Be1 Cl4 Li2 (space group #121), cell parameters taken from BeLi2Br4; HSE06; calculated minimum direct band gap: 7.008 eV
B19 WIr (space group #51), biaxial ε_∥ = -1.5%, (010) plane; HSE06 (remark: without LO-TO splitting); maximum zone-center phonon frequency (no LO-TO splitting): 206 cm-1